{"compound": "gas-phase dissociation InH3(SMe2) → InH3 + Me2S", "method": "PBE0-D3(BJ)//ωB97X-D3(BJ)", "remark": "not checked against measurements", "bond dissociation energy at 0 K [eV]": 0.68}
{"compound": "O-deficient orthorhombic Pca2_1 Hf₀.₅Zr₀.₅O₂ with uncompensated vacancies on 4.69% of the O sites", "system": "cell and ions relaxed to zero stress, single Hf₁₆Zr₁₆O₆₁ SQS cell", "method": "r2SCAN+rVV10", "crystallographic density [g/cm³]": 8.250, "effective polar-mode frequency [cm-1]": 317}